Compound & Symmetry & Case & Method & Remark & Result \\
\hline
Ba2TiO4 & P21/c & N on O's site, site 4e at 0.28 0.01 0.57 & HSE06 hybrid DFT & further charges may be stable & emission FWHM at 300 K for electron capture in charge state 0 0.66 eV \\
Ag3 Fe1 O8 V2 (001) & C2/c & a half-occupied layer of Ag termination above O, from the bulk band edges & HSE06 hybrid DFT & - & ionization energy 6.48 eV \\
ordered CaHf$_{0.5}$Zr$_{0.5}$O$_3$ & P2$_1$/c & substitutional vanadium on the Hf site & r2SCAN with HSE06 band edges & - & (+1/0) charge transition level above the VBM 2.76 eV; donor ionization energy (+1/0) 3.09 eV; acceptor ionization energy (0/-1) 3.42 eV; (0/-1) charge transition level below the CBM 2.43 eV; (-1/-2) charge transition level above the VBM 4.58 eV; (-1/-2) charge transition level below the CBM 1.28 eV \\
GaP$_{0.933}$N$_{0.067}$ & P6$_3$mc & chemically disordered alloy & r2SCAN meta-GGA & - & mean nearest-neighbour Ga–P distance 2.36 angstrom; mean nearest-neighbour Ga–N distance 2.06 angstrom \\
CaZn2Si2O7·H2O & Aea2 & neutral Si vacancy, Si-rich & r2SCAN meta-GGA & - & ΔM$_{tot}$ 0.0 Bohr magnetons \\
Mg1 O16 Ti3 V5 & P1 & - & r2SCAN meta-GGA & - & saturation magnetization 0.30 T; Fermi-level spin polarization 100 % \\
CaZn2As2 & P-3m1 & (10-11) surface, ending in Zn over As & r2SCAN meta-GGA & - & half the trace of the surface stress tensor (tensile positive) 0.5 N/m \\
Cu1 In1 Se4 Zn2 & I-42m & v$_\text{Cu}^{0}$ center, copper chemical potential at its upper limit & r2SCAN meta-GGA & - & unrelaxed defect formation energy 0.73 eV \\